Computed values

- ZrHfCS in P-6m2, neutral C_i defect, 32-atom cell, from the pure elements: r2SCAN+SOC defect formation enthalpy ΔH_f 2.97 eV
- Ga4N3As in Pm, neutral V_Ga defect (site 7 of 8), 32-atom cell, from the pure elements: DFT-HSE06 (remark: doubtful: it includes the strain energy of another functional's geometry) defect formation enthalpy ΔH_f 1.79 eV
- Al2Ga2In3Sb7 in Cm, neutral V_In defect (site 2 of 3), 42-atom cell, from the pure elements: DFT-HSE06 (remark: doubtful: it includes the strain energy of another functional's geometry) defect formation enthalpy ΔH_f 2.82 eV
- InAl3P4 in P-4m2, neutral In-on-Al antisite (site 2 of 4), 32-atom cell, from the pure elements: DFT-r2SCAN defect formation enthalpy ΔH_f 0.85 eV
- In2Cu9Mg in C2/m, neutral B_i defect, 36-atom cell, from the pure elements: BEEF-vdW (remark: doubtful: it includes the strain energy of another functional's geometry) defect formation enthalpy ΔH_f 1.84 eV
- Al2NbSr3O9 in P-3m1, neutral V_Sr defect (site 2 of 2), 45-atom cell, from the pure elements: r2SCAN+SOC defect formation enthalpy ΔH_f 9.65 eV
- Ag3Ca3As2Sb in P31m, neutral Ag_As defect, 27-atom cell, from the pure elements: vdW-DF3-opt1 (remark: doubtful: it includes the strain energy of another functional's geometry) defect formation enthalpy ΔH_f 2.56 eV
- ordered PbSe0.75Te0.25 in Cmmm, neutral Pb_i defect, 32-atom cell, from the pure elements: DFT-HSE06 (remark: doubtful: it includes the strain energy of another functional's geometry) defect formation enthalpy ΔH_f 2.39 eV
- Sc2IrInO8 in Cmmm, neutral O vacancy (next to 1 In and 2 Sc), 24-atom cell, from the pure elements: DFT-PBEsol defect formation enthalpy ΔH_f 1.21 eV
- Zn8ScMg3 in P3m1, neutral V_Mg defect (next to 4 Mg and 12 Zn), 36-atom cell, from the pure elements: DFT-PBEsol defect formation enthalpy ΔH_f 1.21 eV
- Ga2In5As2Sb5 in R3m, neutral V_Sb defect (site 2 of 5), 42-atom cell, from the pure elements: r2SCAN+D3(BJ)-ATM (remark: doubtful: it includes the strain energy of another functional's geometry) defect formation enthalpy ΔH_f 2.93 eV
- Ni3YSi2 in P6_3/mmc, neutral V_Y defect, 36-atom cell, from the pure elements: DFT-r2SCAN defect formation enthalpy ΔH_f 4.79 eV
- ordered Mg0.4Hg0.2Zn0.4S in Cm, neutral V_S defect (next to 3 Mg and 1 Zn), 30-atom cell, from the pure elements: DFT-HSE06 (remark: doubtful: it includes the strain energy of another functional's geometry) defect formation enthalpy ΔH_f 4.07 eV
- Ge6SSeTe4 in Pm, neutral Se_i defect, 24-atom cell, from the pure elements: DFT-HSE06 (remark: doubtful: it includes the strain energy of another functional's geometry) defect formation enthalpy ΔH_f 1.07 eV
- AuPd4Ba2Ge3 in P-4m2, neutral Pd_Ge defect (4-fold site), 30-atom cell, from the pure elements: DFT (LDA) (remark: doubtful: it includes the strain energy of another functional's geometry) defect formation enthalpy ΔH_f 0.34 eV
- Ti5InGa2 in I4/mcm, neutral In-on-Ti antisite (14-fold site), 32-atom cell, from the pure elements: DFT-r2SCAN defect formation enthalpy ΔH_f 0.48 eV